DFT results

We ran r2SCAN on a (103)-oriented Y2SbO2 surface in I4/mmm, no. 139 and found that its work function is 3.78 eV.
When PbPd6Pa in P4/mmm, no. 123 is calculated with r2SCAN, the net magnetic moment is 0.00 μB/atom.
When ordered Hg0.5Cd0.5Te0.25Se0.75 in C2, no. 5 is calculated with r2SCAN+rVV10, the formation energy is -0.43 eV/atom.
When Sc2TeSe2 in Immm, no. 71 is calculated with r2SCANh, the theoretical band gap is 1.56 eV.